Computed values

According to DFT-PBEsol, a neutral Pd vacancy defect in L11 PtPd (32-atom supercell, Pd-rich conditions) has an E<sub>f</sub> of 1.12 eV.
At the DFT-PBEsol level, a neutral Zn vacancy defect in MgZn<sub>2</sub>O<sub>3</sub> in P-3m1, No. 164 (+3% biaxial strain in the (0001) plane (cubic {111}), 24-atom supercell, referenced to the pure elements) shows an E<sub>f</sub> of 4.70 eV.
At the optB88-vdW level, a neutral C vacancy (4-fold site) in NbSiC2 in P63mc (32-atom cell, from the pure elements) (remark: doubtful: it includes the strain energy of another functional's geometry) shows an E<sub>f</sub> of 0.20 eV.
At the DFT-PBE level, a neutral Mg vacancy (site 1 of 3) in Mg3CdZn2O6 in P3m1 (36-atom cell, from the pure elements) shows an E<sub>f</sub> of 8.34 eV.
At the SCAN level, a neutral O vacancy defect in rutile germanium oxide in P4<sub>2</sub>/mnm, No. 136 (Ge-rich chemical potentials, 24 atoms per supercell, biaxial ε<sub>∥</sub> = -2% in (001)) (remark: doubtful: it includes the strain energy of another functional's geometry) shows an E<sub>f</sub> of 2.44 eV.
According to SevenNet-0 (machine-learned potential), a neutral Tl antisite on the Al site in TlAlSSe in R3m, No. 160 (28-atom supercell, referenced to the pure elements) has an E<sub>f</sub> of 2.52 eV.
At the DFT (r2SCAN) level, a neutral H interstitial in HfTi7Si8 in Pm (32-atom cell, from the pure elements) shows an E<sub>f</sub> of 0.22 eV.
At the AM05 level, a neutral B vacancy (site 2 of 2) in TiNbB2 in Amm2 (28-atom cell, from the pure elements) (remark: doubtful: it includes the strain energy of another functional's geometry) shows an E<sub>f</sub> of 3.66 eV.
According to PET-OMat-S (machine-learned potential), a neutral S vacancy (site 3 of 3) in Nb2S3Se in P3m1 (24-atom cell, from the pure elements) (remark: doubtful: it includes the strain energy of another functional's geometry) has an E<sub>f</sub> of 2.50 eV.
According to DFT (r2SCAN), a neutral Zr vacancy defect in Zr<sub>2</sub>InC MAX phase (32-atom supercell, referenced to the pure elements) (remark: doubtful: it includes the strain energy of another functional's geometry) has an E<sub>f</sub> of 5.42 eV.
At the rVV10 level, a neutral Th vacancy defect in ThIrGa in P31m, No. 157 (27-atom supercell, referenced to the pure elements) (remark: doubtful: it includes the strain energy of another functional's geometry) shows an E<sub>f</sub> of 3.55 eV.
At the PET-OMat-S (machine-learned potential) level, a neutral S interstitial in zinc-blende ZnS in F-43m (32-atom cell, Zn-rich) shows an E<sub>f</sub> of 4.01 eV.